Within DFT-r2SCAN, Al3PtSr (Fmm2, no. 42) is found to have a bulk modulus B_0 of 81 GPa.

Within DFT-r2SCAN, TaW2 (P63/mmc) is found to have a bulk modulus B_0 of 267 GPa.